## hexagonal N$_{2}$Sc$_{3}$Sn [P6$_{3}$/mmc], at 6 GPa
LDA results
density of states within about 0.4 eV of the Fermi energy: 0.243 states/eV per atom

## orthorhombic Ga$_{2}$InMg$_{3}$Pd$_{2}$Ru [Amm2]
PET-MAD-S 1.6 (machine-learned potential) results
shear modulus (VRH average): 36.16 GPa
modulus of elasticity (Hill average): 95.90 GPa
isotropic Poisson ratio (VRH): 0.326
polycrystalline longitudinal sound velocity: 4.462 km/s
speed of sound (shear waves, polycrystal): 2.266 km/s
Debye characteristic temperature from elastic data: 295.2 K